{"compound": "bilayer GaS (parallel, AbbA BccB → AbbA CaaC sliding)", "system": "P = 4 GPa along the layer normal, ABC notation starting at the bottom, uppercase for anion sites", "method": "r²SCAN+rVV10", "remark": "not checked against measurements", "2D elastic stiffness c12 (single layer) [N/m]": 22.9}